First-principles data

We ran PET-OMat-S (machine-learned potential) on InGa5P4As2 (P1) and found that its volume is 23 A^3/atom.